Within r²SCAN+rVV10, L12 CuAu3(100) on top of tetragonal Cu2WS4(001) (remark: this method failed a lab check: work of separation) is found to have a work of separation of 0.832 J/m².

Within r2SCAN, SrLaN4 in P4/mmm (remark: the magnetic order is undecided) is found to have a largest atomic moment of 0.21 μB, a magnetisation of 0.08 T, a size of the spin polarisation at Fermi level of 47 % and a lead of parallel spins over the best other order of 1 meV per magnetic atom.

MAX-phase Ti2AlN(0001) on top of bcc W(110), coincidence cell 4 was studied in r²SCAN+rVV10, where its work of separation equals 6.04 J/m², its shortest distance across equals 2.70 Å and its contact potential equals -0.0560 eV.

trigonal B2O3(01-11) covered by cubic CdSe(110) was studied in r²SCAN+rVV10 with HSE06 band edges, where its valence offset (film less substrate) equals 3.71 eV and its conduction offset (film less substrate) equals -3.42 eV.

Pnma GeS(001) on R-3m CdCN2(01-12) was studied in r²SCAN+rVV10, where its work of separation equals 0.335 J/m², its shortest distance across equals 2.91 Å and its interface dipole equals -0.339 eV.

fcc Rh(100) on top of cubic Sc2O3(100), coincidence cell 2 was studied in r²SCAN+rVV10, where its shortest distance across equals 2.01 Å and its interface dipole equals 0.483 eV.

InGaAs2(001) with a TiSi overlayer was studied in r2SCAN, where its interface energy equals 0.728 J/m².

R-3m RbHoSe2(11-20) on R-3m NaInSe2(10-11) was studied in r²SCAN+rVV10, where its work of separation equals 0.678 J/m², its shortest distance across equals 2.72 Å and its interface dipole equals 0.218 eV.

Within r2SCAN, a-HfSiO4 with a Ga3W metal gate (remark: a learned potential made the glass) is found to have a work function of the parted electrode of 4.26 eV and a unrelaxed work of separation of 0.355 J/m².

ReW on amorphous Al2O3 was studied in r²SCAN with HSE06 band edges (remark: a learned potential made the glass; doubtful), where its hole barrier equals 4.34 eV.

Within r²SCAN+rVV10 with HSE06 band edges, P63/mmc Ti2GaN(0001) on I-42d MgSiAs2(100) (remark: this method failed a lab check: a barrier's change between two metals on one substrate) is found to have an electron barrier of 0.823 eV and a hole barrier of 0.933 eV.

Within r2SCAN, a-ZrO2 with a Sc3Hf metal gate (remark: a learned potential made the glass) is found to have a work function of the parted electrode of 3.14 eV and a unrelaxed work of separation of 4.53 J/m².

Within r²SCAN+rVV10, bcc V(110) on top of hexagonal MoSe2(0001) (remark: this method failed a lab check: work of separation) is found to have a work of separation of 1.76 J/m².

hexagonal Re(0001) on top of rhombohedral PdCoO2(01-15) was studied in r²SCAN+rVV10, where its work of separation equals 3.51 J/m², its shortest distance across equals 2.03 Å and its contact potential equals 0.680 eV.

Within r²SCAN+rVV10, rock-salt TbAs(100) on top of rock-salt PaAs(100) is found to have a work of separation of 2.20 J/m², a shortest distance across of 2.88 Å and a contact potential of 0.674 eV.

Within r²SCAN+rVV10, α-BiNbO4(010) on top of hexagonal MoSe2(0001) is found to have a work of separation of 0.262 J/m², a shortest distance across of 3.39 Å and an interface dipole of -0.0326 eV.